DFT results

[DFT-PBEsol] barium copper arsenide (BaCuAs₂) (Cmcm), -0.5% biaxial strain in the (001) plane: N(E) within ~0.2 eV of EF = 0.330 states/eV per atom, E_strain = 0.459 meV/atom, mean in-plane stress σ∥ (positive = tensile) = -0.629 GPa
[DFT (LDA)] Sr₂BaH₃O₃Br₃ (R3): heat of formation = -2.4 eV/atom